DFT results

Compound, Space group, Case, Functional, Remark, Result
Sr2TiAlO6, Fm-3m, -, DFT-HSE06, -, density of electronic states g(E) within roughly 0.4 eV on either side of the Fermi level 0.353 states/eV per atom
BrCl2OTa, #12, "neutral Br monovacancy, 30-site supercell", r2SCAN+D3(BJ), -, M_tot per cell 1 μ_B; maximum site-projected spin moment 0.200 μ_B
(100) InNi2Pu2 surface, #127, thickness t = 14.2 Å, DFT (LDA), not the ground state, computed band gap 0.00 eV
BaSrCrO4, P21/m, "(010) surface, 14.4 Å film", HISS, -, magnetic moment per atom 0.29 Bohr magnetons per atom
SiGe, P-1, -, DFT-PBEsol, -, cell parameter a 3.933 Å; unit cell dimension b 6.796 Å; unit cell dimension c 6.809 Å
B3Ba4N6Sr, #229, -, DFT (LDA), -, density of electronic states g(E) within roughly 0.4 eV on either side of the Fermi level 0.459 states/eV per atom
VIr3, Pm-3m, "As substituting for Ir, 4.17% As", DFT-PBEsol, -, density of electronic states g(E) within roughly 0.4 eV on either side of the Fermi level 0.752 states/eV per atom
NbSnTi2, #225, "As on the Sn site, substitution level 1/8", DFT-r2SCAN, -, substitution energy -0.31 eV
CuGaSe3Zn, #8, -, r2SCAN+rVV10, -, computed band gap 0.36 eV
Al3La9N2, #164, "Cd on the Al site (site 2 of 2), substitution level 1/6", OFR2, doubtful: it includes the strain energy of another functional's geometry, substitution energy 0.20 eV
GaHf5Sb3, #193, "Sn on the Sb site, substitution level 1/12", MS0, -, density of electronic states g(E) within roughly 0.4 eV on either side of the Fermi level 0.402 states/eV per atom
SSc4, #166, -, DFT-HSE06, -, density of electronic states g(E) within roughly 0.4 eV on either side of the Fermi level 0.962 states/eV per atom